With r2SCAN meta-GGA, we obtain for Ta6CN2 (No. 12) (+2.4% (001) biaxial strain) a longest center-to-vertex distance in the Ta coordination polyhedron of 2.201 Å and a strain component in the direction normal to (001) of -2.554 %.

With DFT (PBEsol), we obtain for W2NbTa (No. 10) (uniaxial strain ∥ [100]: -2%) a longest center-to-vertex distance in the Ta coordination polyhedron of 2.789 Å and an average transverse strain of 0.735 %.

With DFT (PBEsol), we obtain for NbTa2Si6 (No. 21) (uniaxial strain ∥ [010]: -1.2%) a longest center-to-vertex distance in the Ta coordination polyhedron of 2.809 Å and an average transverse strain of 0.196 %.

Calculations on TaTi3Si4 (No. 47) with DFT (PBEsol) yield a longest center-to-vertex distance in the Ta coordination polyhedron of 2.871 Å.

With r2SCAN meta-GGA, we obtain for Nb7TaN8 (No. 25) (uniaxial strain ∥ [010]: +4.5%) a longest center-to-vertex distance in the Ta coordination polyhedron of 2.231 Å and an average transverse strain of -0.765 %.

With PBE+D3(BJ), we obtain for W2Ta2S5Se3 (No. 8) (+3% (100) biaxial strain) a longest center-to-vertex distance in the Ta coordination polyhedron of 2.626 Å and a strain component in the direction normal to (100) of -0.673 %.

Calculations on W3Ta2 (No. 69) (-1.2% (010) biaxial strain) with DFT (PBEsol) yield a longest center-to-vertex distance in the Ta coordination polyhedron of 2.792 Å and a strain component in the direction normal to (010) of 1.226 %.

With r2SCAN meta-GGA, we obtain for V3Ta3B8 (No. 8) (-3.6% (001) biaxial strain) a longest center-to-vertex distance in the Ta coordination polyhedron of 2.460 Å and a strain component in the direction normal to (001) of 2.578 %.

Calculations on W2Ta (No. 69) (uniaxial strain ∥ [010]: -0.75%) with DFT (PBE) yield a longest center-to-vertex distance in the Ta coordination polyhedron of 2.816 Å and an average transverse strain of 0.250 %.

Calculations on TaNbO5 (Pm) (+3% biaxial strain in the (001) plane) with DFT (PBEsol) yield a longest center-to-vertex distance in the Ta coordination polyhedron of 2.124 Å and a strain component in the direction normal to (001) of -1.780 %.

Calculations on Mo2Ta3C5 (No. 71) (-1% (100) biaxial strain) with DFT (PBE) yield a longest center-to-vertex distance in the Ta coordination polyhedron of 2.217 Å and a strain component in the direction normal to (100) of 0.706 %.

With DFT (PBE), we obtain for Ti2TaNb3N6 (Cm) (+1.2% biaxial strain in the (100) plane) a longest center-to-vertex distance in the Ta coordination polyhedron of 2.240 Å and a strain component in the direction normal to (100) of -0.488 %.